Computed values

MgO (magnesium oxide) (No. 225), niobium dopant on a magnesium site, charge +1, spin 1, about D4h symmetry, nucleus: Nb with 6 O at 2.11 to 2.18 Å, part of the defect and with the most spin by r2SCAN on HSE06 geometries (remark: transition-metal guests' couplings missed their lab check; much of the isotropic part may be the PAW potential's error; the PAW potential put a test molecule's isotropic part far off; the orbital term is left out, and may be large; in a test radical the isotropic part was over 25% off the all-electron value) => isotropic ⁹³Nb hyperfine coupling a -264 MHz
monoclinic ZrO2 (P21/c), Nb on Zr's site next to interstitial F, charge +1, spin 1/2, about C1 symmetry, nucleus: Nb with 7 O at 1.91 to 2.33 Å, part of the defect, 3.91 Å from the atom with the most spin by PBEsol on HSE06 geometries (remark: transition-metal guests' couplings missed their lab check; a lower, rearranged state exists) => isotropic ⁹³Nb hyperfine coupling a 1.38 MHz, axial ⁹³Nb hyperfine coupling b (A∥ = a + 2b) 0.33 MHz